Simulation summary

Formula, Space group, Method, Cell volume per atom [Å^3/atom]
LaYAuZn, "P4mm, no. 99", hybrid DFT (HSE06), 25.0